{"compound": "Hf3ZrS5Te3", "space_group": "P3m1", "method": "LDA", "remark": "doubtful: it includes the strain energy of another functional's geometry", "heat of formation [eV per atom]": -1.36}
{"compound": "Sc9In2GaN3", "space_group": "P-3m1", "system": "keeping the Ti9In2GaN3 lattice", "method": "r2SCAN-L", "density of states within about 0.4 eV of the Fermi energy [states/eV per atom]": 0.380}
{"compound": "CsKMgPb", "space_group": "Ama2", "method": "PBEsol", "bulk modulus [GPa]": 12}
{"compound": "C20H14N4", "space_group": "P-1", "system": "under 3 GPa pressure", "method": "HSE06+D3", "computed minimum direct band gap [eV]": 2.698}
{"compound": "CuS2C2O6F6", "space_group": "P-1", "method": "r2SCAN+D3(BJ)", "longest center-to-vertex distance in the S coordination polyhedron [angstrom]": 1.461}
{"compound": "TiPtNi2Al4", "space_group": "R3m", "method": "PBEsol", "density of states within about 0.2 eV of the Fermi energy [states/eV per atom]": 0.653}
{"compound": "Ti4SnS7Se3", "space_group": "P3m1", "method": "r2SCAN+D3(BJ)", "density of states within about 0.4 eV of the Fermi energy [states/eV per atom]": 0.237}
{"compound": "C40 CrSi2", "space_group": "P6222", "method": "HSE06", "computed band gap E_g [eV]": 1.40, "experimental value": "band gap = 0.3 eV (approximate)"}